DFT results

According to transition-state theory on rev-vdW-DF2//r2SCAN+rVV10 (no better than guessing on published processes), the initial uptake of tetrakis(dimethylamido)hafnium after the inhibitor butanal (100 Pa; a full layer wherever it stays) on bare W(110) versus amorphous TiO2 with 4.1 OH per nm² (precursor at 10 Pa) (remark: this method missed its lab check on sticking probabilities; first steps on ideal surfaces, not a film's selectivity; one patch of a glass that a learned potential made; this approach missed its lab check on selectivity; uptake on TiO2 is rough; uptake on W(110) may be too high) has a log10 of the uptake rate on W(110) over that on TiO2 (150 °C) of -19.7, a log10 of the uptake rate on W(110) over that on TiO2 (250 °C) of -18.0 and a log10 of the uptake rate on W(110) over that on TiO2 (350 °C) of -16.8.